Compound  Case  Method  Remark  Result
trimethylsilylated α-cristobalite SiO2(101) (2.4 OSiMe3/nm², 2.4 OH/nm²)  Zr atom (in a molecule with no bond to the surface; bonded to 4 N) of intact adsorbed Zr(NEtMe)4, at a coverage of 0.61/nm²  PBEsol ΔSCF on r²SCAN+rVV10 geometries  not checked against measurements; one of several forms of this termination; less sure for a transition metal in a compound  core-level Zr 3d5/2 binding-energy shift (relative to Zr bonded to 4 N in gaseous Zr(NEtMe)4) -0.63 eV
bare monoclinic HfO2(-111)  Zr atom (bonded to 4 N, and to 2 O of the surface) of intact adsorbed Zr(NMe2)4, coverage 0.76 per nm²  HSE06 ΔSCF on r²SCAN+rVV10 geometries  not checked against measurements; less sure for a transition metal in a compound  CLS of Zr 3d5/2 relative to Zr coordinated to 4 N in Zr(NMe2)4 vapour 0.55 eV